First-principles data

compound	case	functional	remark	result
surface-hydroxylated m-HfO2(-111) (2.3 OH_t and 2.3 OH_br per nm²)	surface Hf atom (bonded to 6 O, and to F of the adsorbate; 1.9 Å below the adsorbate-free surface's top heavy atom) beside intact adsorbed HF, coverage = 0.76/nm2	r2SCAN+rVV10	at best metastable, as a reacted form is lower	length of the shortest hafnium–oxygen bond 2.02 Å; maximum Hf–O bond length 2.21 Å; d(Hf–F_ads) 2.30 Å
α-cristobalite SiO2(101) with 4.9 single silanols per nm²	Hf atom (in C6H20HfN3O3Zr; bonded to 2 O and 3 N) of the adsorbed product of the step Zr-O-H* + Hf(NMe2)4 → Zr-O-Hf(NMe2)3* + HNMe2 (earlier: ZrCl4 binds at O-H and loses Cl as HCl, then H2O replaces the grafted group's Cl with OH, releasing HCl (three times)), coverage 0.61 per nm²	r2SCAN+rVV10	the product may have lower forms	length of the shortest hafnium–oxygen bond 2.02 Å; maximum Hf–O bond length 2.31 Å; length of the shortest hafnium–nitrogen bond 2.03 Å; maximum Hf–N bond length 2.14 Å; height above the topmost non-hydrogen atom of the adsorbate-free surface 2.7 Å